| Formula | Case | Method | Remark | Result |
|---|---|---|---|---|
| pristine cobalt (0001) substrate | surface Co atom (bonded to 9 Co, and to Si of the adsorbate; level with the adsorbate-free surface's top heavy atom; one of 3 alike) beside reacted SiMe3Cl (split into C2H6Si (on Co), CH3 (on Co) and Cl (on Co)), surface coverage 1.19 nm⁻² | PBEsol ΔSCF on r2SCAN+rVV10 geometries | its lab check passed, but had no case like this; other products may be lower; about the mean of a spin-split line | Co 2p3/2 relative binding energy (substrate line set to zero) -0.08 eV |
| clean CoSi2(111) surface with Si–Co–Si trilayer termination | surface Co atom (bonded to 7 Si, and to C of the adsorbate; 0.3 Å below the adsorbate-free surface's top heavy atom) beside reacted Co(CO)3(NO) (split into C2CoNO3 (on Co and Si) and CO (on Co)), surface coverage 0.91 nm⁻² | r2SCAN ΔSCF on r2SCAN+rVV10 geometries | its lab check passed, but had no case like this; other products may be lower | Co 2p3/2 relative binding energy (substrate line set to zero) 0.54 eV; initial-state Co 2p3/2 chemical shift referenced to the substrate signal 0.62 eV; final-state component of the Co 2p3/2 CLS (referenced to the substrate line) -0.08 eV |